1. otherwise H-passivated Si(110) surface, reaction I* + H* → HI(g) (recombinative desorption) at two top atoms that surface each other across a trough (Si-I and Si-H), slab model with a 1.25 nm² lateral cell: RPBE//r2SCAN+rVV10 (remark: r2SCAN+rVV10 missed its lab check on barriers; no saddle was found) energy barrier 2.57 eV
2. OH-covered a-SiO<sub>2</sub> with 4.1 OH nm⁻², reaction O-H* + O-Co(C5H5)* → (O)2Co* + CpH (later ligand exchange; following O-H* + CoCp2 → O-Co(C5H5)* + CpH; the grafted Co is bonded to one O and one OH of the surface), slab model with a 1.45 nm² lateral cell: r2SCAN+rVV10 (remark: this method missed its lab check on barriers; a spin crossing wasn't calculated; one patch of a glass that a learned potential made) energy barrier 1.08 eV, activation energy of the reverse reaction starting from the adsorbed products 0.58 eV, energetic span of the reaction path, desorption included (largest rise from any state to a later one) 1.83 eV